Computed values

compound & symmetry & method & result \\
\hline
CrTi5(PO4)6 & P1 & r²SCAN+U & electric field gradient (EFG) V_zz at chromium nuclei 0.74 ×10²¹ V/m²; Cr quadrupolar asymmetry parameter η_Q 0.61; magnitude of C_Q(Cr) 2.68 MHz; highest ν_NQR(Cr) 1.42 MHz \\
Ra2CeO4 & Pbam & r²SCAN with spin–orbit coupling & valence-band spin splitting 0.00 meV; spin-splitting coefficient α_VB 0.00 eV Å; conduction-band spin splitting 0.00 meV; linear spin-splitting coefficient of the conduction band 0.00 eV Å \\
MgCr5S8 & I-4m2 & r2SCAN & elastic stiffness C11 150 GPa; elastic stiffness C12 68.5 GPa; elastic stiffness C13 71.1 GPa; elastic stiffness C33 88.2 GPa; elastic stiffness C44 41.8 GPa; elastic stiffness C66 37.1 GPa \\
LaAgSn2 & P4/nmm & r2SCAN & average partial charge on lanthanum by Bader partitioning 1.42 e; average partial charge on silver by Bader partitioning -0.47 e; average partial charge on tin by Bader partitioning -0.47 e \\